Computed values

Compound & Space group & Theory & Shortest H-H distance [Å] & Shortest H-Ni distance [Å] & Shortest Ni-Ni distance [Å] \\
\hline
Ni2H & P-3m1 & rev-vdW-DF2 & 2.537 & 1.826 & 2.497 \\